Simulation summary

Compound	Symmetry	System	Functional	E_form [eV/atom]	expt.
MnScSi	Pnma	-	DFT (r2SCAN)	-0.7	-
BeSO4	Cc	-	DFT (r2SCAN)	-2.0	BeSO4 (α, I-4): formation enthalpy = -288.05 kcal/mol (298 K)
Cr2TaB4P	P-6m2	-	DFT (r2SCAN)	-0.5	-
C2H11P2O2N	P1	-	r²SCAN+D4	-0.5	-
CoO2	Pnnm	no spin	DFT (r2SCAN)	-1.1	-
CaB2H8	P41212	-	hybrid DFT (HSE06)	-0.4	-
Li2Cu7S6	P3m1	-	DFT (r2SCAN)	-0.5	-
Pt4NaSi3	P4/mmm	-	DFT (r2SCAN)	-0.7	-
Mn2ScO6H	Cm	-	DFT (r2SCAN)	-2.3	-
P4S13	P1	-	r²SCAN+D4	-0.1	-
Rb5Cl5O4	C2/m	-	r²SCAN+rVV10	-1.6	-
Ta2TlRbO6	Fm-3m	-	HSEsol	-2.5	-
BeMgSiO4	I-4	-	DFT (r2SCAN)	-3.0	-
CdCsH3	Pnma	-	DFT (r2SCAN)	-0.2	-
LiLuO2	Pca21	-	DFT (r2SCAN)	-3.1	-
Cu2La3S2	R-3m	-	DFT (r2SCAN)	-1.4	-